Computed values

Within r2SCAN, CsCoO3 [P63/mmc] is found to have a cell volume per atom of 16.4 Å3/atom.
ErNi2B2 [C2/c] (spin-paired calculation) was studied in PBE, where its cell volume per atom equals 12.0 Å3/atom.
KCoS2 [C2/c] was studied in r²SCAN+rVV10, where its cell volume per atom equals 23.0 Å3/atom.
Within r2SCAN, YCo4Ni [P6/mmm] is found to have a cell volume per atom of 13.7 Å3/atom.
PbFCl-type EuBrF [P4/nmm] was studied in r2SCAN, where its cell volume per atom equals 21.5 Å3/atom.
LiPbF3 [Pm-3m] was studied in PBE, where its cell volume per atom equals 12.1 Å3/atom.
Within r²SCAN+rVV10, Na6BiH2Br [P4/mmm] is found to have a cell volume per atom of 22.0 Å3/atom.
Within r2SCAN, Ti3Ni2Si [Fd-3m] is found to have a cell volume per atom of 13.7 Å3/atom.